With SOGGA, we obtain for a sheet of HfSnS₂Te₂ [P2/m] (2L) a mean density of states in a window of roughly ±0.2 eV centred on EF of 0.155 states/eV per atom. Calculations on an ordered Cd₀.₄Hg₀.₄Zn₀.₂S(010) slab [Cm] (4.1 Å thick layer) with optB88-vdW yield a calculated direct band gap of 1.862 eV. With DFT-r2SCAN, we obtain for a neutral arsenic-site vacancy (V(As)) (site 1 of 4) in In₂GaAs₂Sb [Pmm2] (24-atom supercell) an average nearest-neighbor outward relaxation at the defect site of -0.143 Å and a maximum displacement of a host atom from its unrelaxed position of 0.757 Å. Calculations on Ce₃SnS₈ [Pm3̄m] with SevenNet-0 (machine-learned potential) yield a K0 of 69 GPa. With DFT-PBEsol, we obtain for Ru₂CoNiGe₄ [Cm] a cell volume per atom of 13.9 Å3/atom. Calculations on a Sr₂AuN(112̄0) slab [R3̄m] (7.6 Å thick layer) with HISS yield a calculated direct band gap of 1.248 eV. With DFT-HSE06, we obtain for an Y₂Zr₂N₃(001) slab [C2/m] (16.6 Å thick layer) a calculated energy band gap of 0.00 eV. Calculations on a Ti₂PtAgAl₂(112̄0) slab [P6̄m2] (8.8 Å thick layer) with DFT (LDA) yield a mean density of states in a window of roughly ±0.2 eV centred on EF of 0.982 states/eV per atom. Calculations on substitutional gold on the nickel site (Au(Ni)) in NiAl₂O₄ (nickel aluminate) [I4₁/amd] (substitution level 1/4) with DFT-r2SCAN yield a mean density of states in a window of roughly ±0.4 eV centred on EF of 0.335 states/eV per atom, a spin polarization around the Fermi energy of -85.53 %, a net μ_spin per cell of 7 Bohr magnetons and a largest atomic spin magnetic moment of 1.782 Bohr magnetons. With HISS, we obtain for a (110) film of PtCuAl (≈8 Å thick, Cu → Co substitution at the outermost Cu sites) a net spin moment of 0.41 μB/atom. With DFT-HSE06, we obtain for the (110) surface of MgPd5Ag4 [P4/mmm] (6.7 Å film) (remark: doubtful: it includes the strain energy of another functional's geometry) a surface energy γ of 1.10 J/m^2. With r2SCAN+SOC, we obtain for an YPt₂Cu(100) slab [I4/mmm] (6.1 Å thick layer) a surface energy γ of 1.62 J/m^2. Calculations on substitutional germanium on the nitrogen site (Ge(N)) (site 2 of 2) in Mg₃MoN₃ [Cmcm] (substitution level 1/12) with DFT-r2SCAN (remark: doubtful: the cells may differ in a second way, such as a distortion that only some of them made, so their differences needn't come from the stated change) yield a calculated largest eigenvalue gap in the neighborhood of the Fermi level of 0.630 eV. Calculations on VSn₂O₆ [C2/m] with r2SCAN+SOC yield a net spin moment of 0.11 μB/atom. Calculations on ordered Ba₀.₅Ca₀.₅Au [Fm3̄m] with DFT-HSE06 yield a calculated energy band gap of 0.00 eV. With HISS, we obtain for an Ag₅Al₄(100) slab [I4/mmm] (8.7 Å thick layer) (remark: doubtful: it includes the strain energy of another functional's geometry) a surface energy γ of 1.02 J/m^2. Calculations on the (010) surface of Pb4O2SBr2 [C2/m] (6.1 Å film) with DFT-HSE06 yield an EA of 3.21 eV. Calculations on La substituting for Ca (next to 4 Au and 3 Pt) in Ca2PtAu [Amm2] (1 in 12) with DFT-r2SCAN yield a substitution energy of -0.39 eV. Calculations on BaRu₂O₆ [Pbam] with SevenNet-l3i5 (machine-learned potential) yield a cell volume per atom of 13.3 Å3/atom. With DFT-r2SCAN, we obtain for a Ti₆O(010) slab [Cmmm] (12.2 Å thick layer) a mean density of states in a window of roughly ±0.2 eV centred on EF of 0.979 states/eV per atom. With vdW-DF3-opt2, we obtain for a V₃W₂Mo₃(100) slab [Immm] (6.1 Å thick layer) a work function of 4.34 eV. With DFT-r2SCAN, we obtain for a Fe₃Ni₅(112̄0) slab [R3m] (4.9 Å thick layer) a net spin moment of 1.61 μB/atom. With WC, we obtain for MnBeSe₂ [P4̄m2] a net spin moment of 1.25 μB/atom. Calculations on a neutral zirconium-site vacancy (V(Zr)) (site 1 of 2) in Zr₆C₅O [C2/m] (36-atom supercell, elemental reference states) with r2SCAN+SOC (remark: doubtful: it includes the strain energy of another functional's geometry) yield a defect formation enthalpy ΔHf of 6.98 eV.